DFT results

Q: What does HISS give for self-trapped holes (a peroxide at charge +2) in amorphous InGaZnO4 (on atoms within a few Å of an O site at the top of the valence band, originally bonded to Zn at 1.89 Å, Zn at 1.98 Å, Zn at 2.00 Å, Zn at 2.00 Å) (remark: a learned potential made the glass; not checked against measurements, and a related check on crystals missed; a single hole may be bound too weakly; one site in one model)?
A: The trap depth Ec − Et (+1/+2) is 1.60 eV, the trap depth Ec − Et (0/+1) is 2.60 eV, the trap level Et − Ev (+1/+2) is 1.69 eV and the trap level Et − Ev (0/+1) is 0.69 eV.